Computed values

BiPt2Y2 in P4/mbm, (100)-oriented surface, 11.8 Å thick by DFT-PBEsol => vacuum work function 3.45 eV
ReWSSe3 in Pmn2_1, two-dimensional (2D) nanosheet, 1 monolayer by r2SCAN+rVV10+SOC (remark: doubtful: the cells may differ in a second way, such as a distortion that only some of them made, so their differences needn't come from the stated change) => vacuum work function 4.45 eV
Cu2Mg2Ca in I4/mmm, (100)-oriented surface, 8.3 Å thick by DFT-PBEsol => vacuum work function 3.62 eV
RhScSi3 in Cmmm, (100)-oriented surface, 7.8 Å thick by r2SCAN+rVV10 => vacuum work function 4.68 eV
SnWS2Se2, Te replacing Se (2-fold site) in a sheet, 8.33% Te-doped by DFT (LDA) (remark: doubtful) => vacuum work function 5.86 eV
Ta2CN in Cmc2_1, (110)-oriented surface, 4.1 Å thick by HSE03 => vacuum work function 2.98 eV
Mg4Ca3 in P6_3/m, (0001)-oriented surface, 10.9 Å thick by DFT (r2SCAN) => vacuum work function 3.25 eV
InZn2Mg3 in P4/mmm, (110)-oriented surface, 9.2 Å thick by r2SCAN+SOC => vacuum work function 3.79 eV
SnGaAg2Ba in P4/nmm, (100)-oriented surface, 11.8 Å thick by hybrid DFT (HSE06) => vacuum work function 3.58 eV
Zn2Rh2Ba in I4/mmm, (100)-oriented surface, 11.2 Å thick by DFT (LDA) => vacuum work function 3.89 eV
SnZnSc in Pnma, (010)-oriented surface, 4.3 Å thick by DFT (r2SCAN) => vacuum work function 4.31 eV
YAu8Al2 in C2/m, (110) surface, 4.0 Å film by SG4 => vacuum work function 4.48 eV
WNb2TaC4 in R3m, (11-20)-oriented surface, 6.3 Å thick by DFT-PBEsol => vacuum work function 4.23 eV
Ti3ZrTe8 in R-3m, two-dimensional (2D) nanosheet, layer count 2 by HSE06+D3(BJ) => vacuum work function 4.87 eV
TiHf2Te6 in C2/m, two-dimensional (2D) nanosheet, layer count 2 by DFT (r2SCAN) => vacuum work function 4.90 eV
TaMn5Al4 in P4/mmm, (110) surface, 8.4 Å film by hybrid DFT (HSE06) (remark: doubtful) => vacuum work function 4.67 eV
Zn4Ir2Ca in I4/mmm, (101)-oriented surface, 8.2 Å thick by hybrid DFT (HSE06) => vacuum work function 4.66 eV
NiMgSi in P4/nmm, (100)-oriented surface, 9.6 Å thick by DFT-PBEsol => vacuum work function 4.35 eV
Pd2Sr2Ba in Cmc2_1, (110)-oriented surface, 13.2 Å thick by r2SCAN+D3(BJ)-ATM => vacuum work function 2.52 eV
YIrPtSi2 in P4/nmm, (100) surface, 6.1 Å film by hybrid DFT (HSE06) => vacuum work function 4.32 eV
MgIr2Sn2, (10-10) film, about 12 Å thick (on the ordered crystal's own axes), with Ru for the outermost Ir by DFT-PBEsol => vacuum work function 4.44 eV
uranium oxide selenide (UOSe) in P4/nmm, (100)-oriented surface, 3.8 Å thick by PBEsol+SOC (remark: doubtful) => vacuum work function 4.35 eV
SnZrScC in P-6m2, (11-20)-oriented surface, 8.3 Å thick by r2SCAN+D3(BJ)-ATM => vacuum work function 3.35 eV
GaAu in P6_3/mmc, (11-20)-oriented surface, 9.6 Å thick by hybrid DFT (HSE06) => vacuum work function 4.38 eV